Computed values

Ga₂ScAlO₆ in Cm was studied in GGA-PBE, where its excess enthalpy over a mechanical mixture of C2/m GaAlO₃ and C2/m GaScO₃ equals 30.11 meV atom⁻¹.